MgF2(110), ligand transfer F* + SiHCl(CH3)2 → Cl* + SiHF(CH3)2, which hands Cl to a top Mg atom (originally bonded to 5 F), 1.58 nm² surface cell; r2SCAN+rVV10; zero-point vibrational energy correction to the barrier from the adsorbed state -0.02 eV; ZPE(TS) − ZPE(separated reactants) -0.01 eV; ΔZPE of adsorption before reaction 0 eV
nitrogen adatom on a clean tungsten (110) surface, adsorbate loading of 0.88 per nm²; rev-vdW-DF2 (remark: the same calculation in r2SCAN+rVV10 missed its lab check); adsorbate binding energy Eb (more negative = stronger binding) -7.06 eV; E(adsorbate/surface) − E(surface) − ½E(N2) -1.90 eV
gas-phase dissociative electron attachment e⁻ + AlCl3(NHMe2) → AlCl2(NHMe2)⁻ + Cl; B2GP-PLYP-D3(BJ)//ωB97X-D3(BJ) (remark: not checked against measurements); thermochemical onset at 0 K 4.15 eV
perovskite LaScO3, (110) film at -2% biaxial strain, space group Pnma, pseudocubic axes a ≤ b; PBEsol (remark: the same calculation in r2SCAN+rVV10 missed its lab check; r2SCAN+rVV10 missed a lab check of how strain shifts anatase's soft mode); ω_soft (E ∥ a) 169 1/cm; wavenumber of the soft transverse optical phonon polarised along b 169 1/cm; soft-mode frequency ωs in the c direction 149 1/cm; a-axis soft-mode contribution normalized to the a-axis ionic dielectric constant 0.28; Δε_soft/ε_ion along b 0.28; relative contribution of the soft mode to the lattice dielectric constant along c 0.59